DFT results

Q: What does r2SCAN meta-GGA give for a Si dangling bond (backed by three Si, a centre of the Pb family) with added H near the interface of Si₄O₅N₂ layer on Si(001) (at a depth of 0.9 Å in the Si from interface 1) (remark: one site in one model; a lower structure may be missing; the same calculation in HSE06 missed its lab check)?
A: The energy released on binding a free H atom, with the defect in charge state 0 both before and after is 3.20 eV, the binding energy relative to an isolated H atom with the Fermi level at the Si valence band maximum (positive = bound) is 3.20 eV, the energy required to remove H as a free atom with EF at the center of the Si bandgap is 3.20 eV and the Eb vs. free H atom (EF = EC of Si, positive if bound) is 3.20 eV.

Task: estimate the ωB97X-D3(BJ) result for gaseous PMe3 (name: trimethylphosphine).
Answer: q_Hirshfeld(P) 0.09 e and net Hirshfeld charge of each methyl (CH3) ligand -0.03 e

Task: estimate the r2SCAN meta-GGA result for interstitial-type H defect near the boundary of non-crystalline HfO₂ on non-crystalline SiO₂ (on the a-SiO₂ side, 2.3 Å from interface 2, bonds: 1 O at charge +1, 1 Si at charge -1) (remark: one site in one model; shallow levels aren't counted; its depth differs with its charge).
Answer: stable defect charge at EF − EV = 0, with EV that of a-HfO₂ 1 e and q(EF = E_CBM), a-HfO₂ -1 e

Q: What does PBEsol (partly with r²SCAN force constants) + T-matrix and Boltzmann transport give for Be on In's site in bixbyite In2O3 (Ia-3) (C2-symmetric In site, charge -1, Be relaxed off the site, no free-carrier scattering, 1e20 defects/cm³) (remark: the same calculation in r2SCAN missed its lab check on dopants that give free carriers; the defect's scattering is probably a little low)?
A: The phonon thermal conductivity at room temperature with defect-induced force-constant changes but no mass difference is 10.1 W/(m K).

Q: What does r2SCAN meta-GGA give for a substitutional W dopant (W_Ag) in Ag (silver) (Fm3̄m, #225)?
A: The on-site magnetic moment of the solute is 2.3 Bohr magnetons and the change in total magnetic moment due to the defect is 3.0 Bohr magnetons.

Q: What does r2SCAN meta-GGA give for Ta at the symmetric [11̄00] tilt grain boundary with (112̄3) boundary plane in hcp Ru (solute concentration at the boundary of 1 atom/0.83 nm²) (remark: not checked against measurements; the host has moments that may be an artifact)?
A: The ΔE_seg,FS from substitutional bulk Ru, minimum-energy site on either fracture surface, negative if bound is -0.54 eV.

Q: What does PBE0-D3(BJ)//ωB97X-D3(BJ) give for SiH₂Cl₂ + HCOOH → SiHCl₂OCHO + H₂ (gas-phase protonolysis) (remark: the same calculation in ωB97M-V missed its lab check on activation energies)?
A: The singlet TS enthalpy relative to isolated reactants (T = 298 K) is 75.8 kJ mol⁻¹.

Task: estimate the binary-encounter-Bethe (BEB) theory on Hartree-Fock orbitals with an ωB97M-V threshold result for gaseous tBu (name: tert-butyl radical) (remark: not checked against measurements).
Answer: ⟨σ_ion v⟩ for Maxwellian electrons at kT_e = 2 eV 4.9e-16 m³/s, ⟨σ_ion v⟩ for Maxwellian electrons at kT_e = 3 eV 2.7e-15 m³/s, ⟨σ_ion v⟩ for Maxwellian electrons at kT_e = 5 eV 1.5e-14 m³/s and ⟨σ_ion v⟩ for Maxwellian electrons at kT_e = 10 eV 7.4e-14 m³/s

Q: What does PBE0-D3(BJ) give for the gas-phase reaction Ru(C2H5)Cp(CO)2 → RuHCp(CO)2 + C2H4 (remark: not checked against measurements)?
A: The ΔH_298K of reaction is 72.2 kJ mol⁻¹ and the entropy change on reaction at a temperature of 298 K and a pressure of 1 bar is 156 J/(mol K).

Task: estimate the HISS result for H_i in a-In-Ga-Zn-O (In:Ga:Zn = 1:3:2) (remark: a learned potential made the glass; not checked against measurements; leaves out levels buried in the valence band; some of its traps are shallow in r2SCAN, and may ionise in a larger cell).
Answer: standard deviation over sites of the filled Kohn-Sham defect level (charge -1, as a hydroxyl beside two trapped electrons) 0.58 eV

Q: What does vdW-DF2 give for HexSH adsorbed on TiN(111), with a full layer of O in the places of the next N, and H on one O in three (molecularly adsorbed at 0.62 per nm²) (remark: not checked against measurements; an idealized termination)?
A: The ΔE_ads (negative means binding) is -0.89 eV.

Task: estimate the PBE0-D3(BJ) result for the gas-phase reaction LaEt3 + NH3 → LaEt2(NH2) + C2H6 (remark: not checked against measurements; the reactants first form a complex; the barrier from the reactants' complex may be much higher).
Answer: enthalpy of activation at 298 K (one step, relative to separated reactants) -31.2 kJ mol⁻¹ and activation entropy at 298 K and 1 bar for a single step, relative to separated reactants -133 J/(mol K)

Task: estimate the ωB97M-V//ωB97X-D3(BJ) result for an intermediate of the gas-phase ligand exchange Sc(N(CH3)2)3 + AlH3 → ScH(N(CH3)2)2 + AlH2(N(CH3)2) (on the singlet surface, new bonds made with the old ones still present) (remark: not checked against measurements).
Answer: H − H(separated reactants) at 298 K -215.3 kJ mol⁻¹

Q: What does ωB97M-V/SMD//B3LYP-D4 with 12 explicit outer waters give for the acid dissociation [Fe(OH)₂(H₂O)₄] ⇌ [Fe(OH)₃(H₂O)]⁻ + H⁺ + 2 H₂O in water (remark: this method missed its lab check; the method's mean absolute error on like measurements is 1.6 log units)?
A: The −log Ka at 25 °C is 14.5 and the ΔrG° at 25 °C is 82.9 kJ mol⁻¹.

Task: estimate the optB88-vdW//r²SCAN+rVV10 result for the reaction O-[C3H9Si]* + MoCl5 → O-MoCl4* + [C3H9Si]Cl at a full inhibitor layer of (dimethylamino)trimethylsilane (bound by SiMe3(NMe2) + H* → SiC3H9* + C2H7N; 3.9 per nm²), less one molecule per cell, on OH-terminated amorphous Ta₂O₅ (4.7 OH nm⁻²) (1.27 nm² of surface per supercell) (remark: not checked against measurements; one patch of a glass that a learned potential made; the slab has a lower form).
Answer: ETS relative to the separated reactants 1.73 eV, activation barrier from the adsorbed state 2.41 eV, energy change of reaction from isolated reactants to adsorbed products 0.09 eV and ΔE, separated reactants → separated products -0.22 eV

Q: What does r²SCAN on HSE06 geometries give for a Fe-for-Sn substitution (Fe_Sn) in tetragonal rutile tin dioxide (charge -1, spin 5/2, about D2h symmetry, nucleus: Sn with 6 O at 2.03 to 2.08 Å, 3.69 Å from the atom with the most spin, mean of 8 alike) (remark: the isotropic part lacks core polarization)?
A: The Fermi contact term of the ¹¹⁹Sn hyperfine interaction is -18.2 MHz and the anisotropic ¹¹⁹Sn hyperfine coupling constant b (A∥ = a + 2b) is -1.21 MHz.

Q: What does PBEsol ΔSCF on r²SCAN geometries give for the H-H pair (Hᵢ–Hᵢ) in ZB gallium arsenide (charge 0, atom: Ga with 4 As at 2.44 to 2.49 Å, 2.3 Å from the defect) (remark: such values missed their lab check, which had only other elements; one k-point can split like atoms by about 0.3 eV)?
A: The Ga 2p BE shift vs. pristine crystal is -0.01 eV.

Q: What does r²SCAN-D4//ωB97X-D3(BJ) give for gaseous Pt(CO)2(NH3) (name: amminedicarbonylplatinum) (remark: not checked against measurements)?
A: The VIE is 8.36 eV, the adiabatic ionization potential is 7.55 eV, the AEA to a weakly bound anionic complex of fragments is 0.86 eV and the anion vertical detachment energy (anion consists of loosely bound fragments) is 1.41 eV.

Task: estimate the r²SCAN with a full core hole result for an O atom (neighbours Ga at 1.84 Å (which has 4 O), Zn at 1.98 Å (4 O), Zn at 2.15 Å (4 O), In at 2.20 Å (5 O)) in non-crystalline InGaZnO₄ formed by cooling at 270 kelvin per picosecond (sample 2, generated by quenching, no defect introduced, smeared by 1 eV, energy axis anchored to the peak position measured for ZnO) (remark: not checked against measurements; a learned potential made the glass).
Answer: O K-edge absorption intensity at the top of peak 1 of 3 (as a cross section) 1.14 Mb, oxygen K-edge photoabsorption cross section at peak 2 of 3 0.94 Mb and O K-edge XANES peak cross-section (peak 3 of 3) 0.52 Mb

Task: estimate the PBEsol ΔSCF on r²SCAN+rVV10 geometries result for an O atom (in C3H6O; bonded to C, and to Si of the surface; accepting an H bond from O) of reacted acetone (inserted into a surface Si-O bond) on amorphous SiO₂ with a surface OH density of 4.1 nm⁻² (surface concentration Γ = 0.69 nm⁻²) (remark: not checked against measurements; one small patch, and a learned potential made the glass; the surface is metastable, as it has a lower form; other products may be lower).
Answer: core-level O 1s binding-energy shift (relative to O bonded to C in gaseous acetone) 0.57 eV

Task: estimate the DFT (PBEsol) result for interstitial O at the coincidence interface of Al-terminated θ-CuAl2(001) with O-terminated α-quartz SiO2(0001) (one solute per 1.08 nm² of interface, lattice-matched at 3:5 surface cells with a 15° twist, mismatch strain of 3.5% and -0.4% taken up by SiO₂) (remark: the same calculation in r2SCAN missed its lab check; an idealized interface, with no sites tried inside the SiO2; the partner has distorted; the conductor would break within itself first; the fracture surfaces are metastable; the bare oxygen-rich face may have a lower form).
Answer: solute-induced change in the work of separation per solute atom in the Rice-Wang model, solute on the CuAl₂ side after fracture (negative = embrittling) 0.34 eV

Task: estimate the HSE06+rVV10 on r²SCAN+rVV10 geometries result for one Fe atom on free-standing monolayer 1T-PtSe2 with one Pt vacancy (where it lands from above, in a periodic sheet of 47 atoms).
Answer: energy of the highest occupied state referenced to the atom-side vacuum level -6.02 eV and E_LUMO vs. vacuum level on the side with the atom -4.79 eV

Q: What does harmonic transition-state theory on optB88-vdW//rev-vdW-DF2 give for the elementary step PtCl₂(CO)₂* → PtCl₂(CO)* + CO* on Si-terminated PtSi(011) (b < a < c setting) (remark: the same calculation in rev-vdW-DF2 missed its lab check on barriers; it probably has a faster way to split; only an estimate, as no saddle converged)?
A: The log10 kb (s⁻¹ per site, unit coverages) at 300 °C is 7.7 and the log10 of the reactive sticking probability at 300 °C is 0.0.

Q: What does ωB97M-V/SMD//B3LYP-D4 give for the second transition state in the aqueous oxidation of the Ge-Si bond of Ge(OH)3-SiH3 (a cluster model of SiGe) by HO2⁻ (3 further explicit waters, etchant at 1 mol/L, multistep oxidation; at this point: Ge-Si breaks)?
A: The Wiberg bond index (WBI) for the Ge-Si bond to the departing group is 0.57, the IAO-derived charge of the germanium center is 1.06 e and the intrinsic atomic orbital (IAO) charge of the departing silicon is 0.72 e.